Simulation summary

## beta-Lu₂Si₂O₇, +2.25% shear strain between [001] and [010]
r2SCAN meta-GGA results
harmonic mean of the directional hole effective masses: 2.708 m_e
strain energy per atom: 1.566 meV atom⁻¹
shear stress σs: 1.779 GPa

## AuBGeS4 (I-4), on the lattice of AgBGeS4
WC results
harmonic mean of the directional hole effective masses: 1.555 m_e

## C₄H₈Cl₂N₈Zn (P2₁/c, monoclinic), at 3 GPa
HSE06+D3(BJ) results
remark: doubtful
harmonic mean of the directional hole effective masses: 6.396 m_e

## PbHg₃S₂Se₂ (Fmm2, orthorhombic)
HLE16 results
harmonic mean of the directional hole effective masses: 1.443 m_e

## β-Li3TaO4 (C2/c), +1% uniaxial strain along [001]
DFT (PBEsol) results
remark: doubtful
harmonic mean of the directional hole effective masses: 1.907 m_e

## Cs2NaScCl6 double perovskite (Fm-3m), -1% biaxial strain in the (001) plane
rSCAN results
remark: doubtful
harmonic mean of the directional hole effective masses: 1.648 m_e

## Tl₂PdF₃Br (Amm2, orthorhombic)
GLLB-SC results
harmonic mean of the directional hole effective masses: 1.357 m_e

## C14H8N2Se3 (Pca21), at 8 GPa
MS0 results
harmonic mean of the directional hole effective masses: 1.049 m_e

## CO2 (Cmce)
DFT-LDA results
harmonic mean of the directional hole effective masses: 2.117 m_e

## magnesium cadmium mercury telluride (Mg₂CdHgTe₄) (I-4, tetragonal), +3% biaxial strain in the (001) plane, other dimensions held
r2SCAN meta-GGA results
harmonic mean of the directional hole effective masses: 0.320 m_e
strain energy per atom: 14.70 meV atom⁻¹
mean in-plane normal stress in the tension-positive convention: 2.186 GPa

## CsTlSe (P4/nmm)
r2SCAN meta-GGA results
remark: doubtful
harmonic mean of the directional hole effective masses: 1.450 m_e

## sodium gallium oxide (NaGaO₂) (R-3m, rhombohedral), on the lattice of AgGaO2
HSE06 hybrid DFT results
remark: doubtful
harmonic mean of the directional hole effective masses: 1.225 m_e

## PNO2Cl6 (C2/m)
r2SCAN+D3(BJ) results
remark: doubtful
harmonic mean of the directional hole effective masses: 2.330 m_e

## SnGe₂SiO₈ (Cmmm, orthorhombic), +0.8% uniaxial strain along [010]
mBJ results
harmonic mean of the directional hole effective masses: 1.797 m_e

## Y₄SiO₈ (C2/m, monoclinic)
mBJ results
remark: doubtful
harmonic mean of the directional hole effective masses: 6.936 m_e

## CaC2 (I4/mmm), -2.4% biaxial strain in the (110) plane
GLLB-SC results
harmonic mean of the directional hole effective masses: 2.433 m_e

## cesium potassium silver carbide (CsK₂Ag₃C₆) (C2/m, monoclinic)
r2SCAN meta-GGA results
harmonic mean of the directional hole effective masses: 1.009 m_e

## Sn₃AsO₄F₃ (R3, rhombohedral)
vdW-DF-C09 results
harmonic mean of the directional hole effective masses: 2.215 m_e

## lanthanum tantalum niobium oxide (La₂TaNbO₈) (C2, monoclinic), +0.8% biaxial strain in the (100) plane
DFT (PBEsol) results
harmonic mean of the directional hole effective masses: 1.955 m_e

## SnBr₂I₂ (C2/c, monoclinic), at 2 GPa
rev-vdW-DF2 results
remark: doubtful
harmonic mean of the directional hole effective masses: 0.577 m_e

## calcium zinc oxide (CaZn₇O₈) (P3m1, trigonal)
r2SCAN meta-GGA results
harmonic mean of the directional hole effective masses: 0.733 m_e

## lead zirconium titanium oxide (Pb₂ZrTiO₆) (P4/mmm, tetragonal)
TASK results
remark: doubtful
harmonic mean of the directional hole effective masses: 0.532 m_e

## cadmium lead zinc selenide (CdPb₃Zn₄Se₈) (P3m1, trigonal), on the lattice of CdHg3Zn4Se8
DFT (PBEsol) results
harmonic mean of the directional hole effective masses: 1.236 m_e

## strontium calcium mercury oxide (Sr₃CaHg₄O₈) (Pm, monoclinic)
SG4 results
harmonic mean of the directional hole effective masses: 0.572 m_e

## SiH3Cl (Cmc21), at 1 GPa
r2SCAN+D3(BJ) results
remark: doubtful
harmonic mean of the directional hole effective masses: 1.320 m_e

## MgAg₂SiTe₄ (I-42m, tetragonal), -1% uniaxial strain along [110]
DFT-LDA results
harmonic mean of the directional hole effective masses: 0.205 m_e

## KNaBeGeCl₆ (R3, rhombohedral)
DFT (PBEsol) results
harmonic mean of the directional hole effective masses: 3.754 m_e

## C₂₈H₁₂F₄N₄O₂S₂ (P-1, triclinic), at 3 GPa
r2SCAN+D3(BJ) results
remark: doubtful: the cell isn't fully relaxed
harmonic mean of the directional hole effective masses: 0.950 m_e

## sodium platinum sulfide (Na₂PtS₂) (Immm, orthorhombic), -0.8% uniaxial strain along [010]
DFT (PBEsol) results
harmonic mean of the directional hole effective masses: 1.083 m_e
strain energy per atom: 0.358 meV atom⁻¹
uniaxial normal stress (compression negative): -0.581 GPa

## HfSn₂SSe₅ (P3m1, trigonal), +1.5% uniaxial strain along [1-100]
r2SCAN+rVV10 results
harmonic mean of the directional hole effective masses: 0.605 m_e
strain energy per atom: 1.926 meV atom⁻¹
uniaxial normal stress (compression negative): 1.646 GPa

## magnesium tin oxide (MgSn₂O₃) (C2/m, monoclinic), -3% biaxial strain in the (001) plane
rev-vdW-DF2 results
harmonic mean of the directional hole effective masses: 0.934 m_e
strain energy per atom: 15.12 meV atom⁻¹
mean in-plane normal stress in the tension-positive convention: -4.774 GPa

## BiSbOSe2 (Cmc21)
EV93 results
harmonic mean of the directional hole effective masses: 0.525 m_e